| crystal | symmetry | case | method | result |
|---|---|---|---|---|
| intermetallic Ti2RuZn | No. 123 | neutral point defect H_i, 32 atoms per supercell | optB88-vdW | electronic DOS in a window of about ±0.4 eV centered on the Fermi energy 0.620 states/eV per atom |
| L12-ordered Au3Cu | - | point defect Ag_Au, 1/24 substitution | r²SCAN | lattice parameter a 4.011 Å; mean distance between the dopant and its 12 nearest neighbours 2.834 Å; per-atom volume change ΔV/V0 -0.067 % |